{"formula": "Cr3 N1 Ta3(110) slab", "sg": "Fd-3m, #227", "xc": "r2SCAN meta-GGA", "surface energy [J m⁻²]": 2.83}
{"formula": "TiSnO4", "sg": "I41md", "xc": "r2SCAN meta-GGA", "formation energy from the elements [eV/atom]": -2.55}
{"formula": "Ti3CN2", "sg": "P-3m1", "case": "(10-12) surface, slab: large", "xc": "the study of adsorption in BEEF-vdW (on RPBE's structures)", "standard deviation of the hydrogen adsorption energy over the BEEF-vdW ensemble [eV]": 0.11}
{"formula": "N1 Ta1 Ti1(01-11) slab", "sg": "P3m1, #156", "xc": "r2SCAN meta-GGA", "r²SCAN ΔE_ads(H) [eV]": -1.32, "adsorption energy of OH calculated with the r²SCAN functional [eV]": -2.353, "r²SCAN adsorption energy difference ΔE_H − ΔE_OH [eV]": 1.03}
{"formula": "3R-NbSe2", "sg": "R3m", "case": "neutral Se vacancy, Se-rich", "xc": "r²SCAN+rVV10", "formation energy E_f [eV]": 2.62}
{"formula": "Ca1 Mo2 O4", "sg": "Fd-3m, #227", "xc": "r²SCAN+U+rVV10", "shear modulus G [GPa]": 22, "Young's modulus [GPa]": 63}
{"formula": "Cl48 K7 Rb16 Rh8 Sn1", "sg": "Cm, #8", "xc": "HSEsol", "remark": "the magnetic order is undecided", "largest local moment [Bohr magnetons]": 0.67, "volume magnetization μ_0M [T]": 0.00}
{"formula": "In1 Sb1 Te4", "sg": "C2/m, #12", "xc": "optB86b-vdW", "theoretical electronic band gap [eV]": 0.00}
{"formula": "Sb8 Te9", "sg": "R-3m, #166", "xc": "r²SCAN+rVV10", "formation energy from the elements [eV/atom]": -0.12}
{"formula": "Cu4 Mg8 Y1(001) slab", "sg": "I4/mmm, #139", "xc": "r2SCAN meta-GGA", "surface energy [J m⁻²]": 1.06}
{"formula": "Ba2 Cd1 Te3", "sg": "Pnma, #62", "case": "gap: HSE06, wavelength: 589, thickness: 500", "xc": "r²SCAN+rVV10 with independent particles and HSE06's gap, where absorption reaches 1 per μm", "E(α = 1 μm⁻¹) [eV]": 2.37}
{"formula": "Lu16Cu15VO48", "sg": "P1", "xc": "r²SCAN+U", "remark": "the magnetic order is undecided", "magnetic moment [μB/atom]": 0.00}